Q: What does r2SCAN meta-GGA give for an Au atom occupying an Ti site in amorphous Ru50Ti50 (mean over sites) (remark: this method missed its lab check; a learned potential made the glass; only 1 site gave a value; sites were chosen for an easy hop of the host's atom)?
A: The activation energy of the vacancy hop relative to Ti's own (barrier difference less binding) is -0.31 eV.

Q: What does r2SCAN meta-GGA give for an Be atom occupying an Ti site in amorphous Ru50Ti50 (mean over sites) (remark: this method missed its lab check; a learned potential made the glass; only 1 site gave a value; sites were chosen for an easy hop of the host's atom)?
A: The activation energy of the vacancy hop relative to Ti's own (barrier difference less binding) is -0.31 eV.

Task: estimate the r2SCAN meta-GGA result for an Nb atom occupying an Ti site in amorphous Ru50Ti50 (mean over sites) (remark: this method missed its lab check; a learned potential made the glass; only 1 site gave a value; sites were chosen for an easy hop of the host's atom).
Answer: activation energy of the vacancy hop relative to Ti's own (barrier difference less binding) 0.17 eV